## trimanganese diphosphide (Mn3P2) (space group P42/mcm, No. 132)
r2SCAN+rVV10 results
average volume per atom: 18 Å³ per atom

## TcFeO3 (space group P-1, No. 2)
r2SCAN+U results
average volume per atom: 11 Å³ per atom

## IrO3F (space group P-1)
r2SCAN+rVV10 results
average volume per atom: 13 Å³ per atom

## BaPtS3 (space group Pnma)
r2SCAN results
average volume per atom: 23 Å³ per atom

## AuFeSr2S4 (space group Pm, No. 6)
r2SCAN results
average volume per atom: 24 Å³ per atom

## Ti4GaB6 (space group P-6m2)
r2SCAN results
average volume per atom: 10 Å³ per atom

## SnLu3B (space group Pm-3m, No. 221)
r2SCAN results
average volume per atom: 23 Å³ per atom

## Ta3Sc (space group Fm-3m, No. 225)
r2SCAN results
average volume per atom: 19 Å³ per atom

## NiCo3Y6 (space group Pmn21, No. 31)
r2SCAN results
average volume per atom: 23 Å³ per atom

## CrPa2Si2 (space group Pbam, No. 55), spin-paired calculation
r2SCAN results
average volume per atom: 18 Å³ per atom

## Li15PdTe8 (space group P42/mcm)
r2SCAN results
average volume per atom: 23 Å³ per atom

## In3C2 (space group P4/mmm, No. 123)
r2SCAN results
average volume per atom: 24 Å³ per atom

## BeMg2B2C3 (space group Amm2, No. 38)
r2SCAN+rVV10 results
average volume per atom: 9 Å³ per atom

## VGaO3 (space group Pna21, No. 33)
r2SCAN+U results
average volume per atom: 10 Å³ per atom

## Fe2Mg3NaH12 (space group Pn-3m, No. 224)
r2SCAN results
average volume per atom: 8 Å³ per atom

## PtMg3O5 (space group P-1, No. 2), spin-paired calculation
r2SCAN results
average volume per atom: 11 Å³ per atom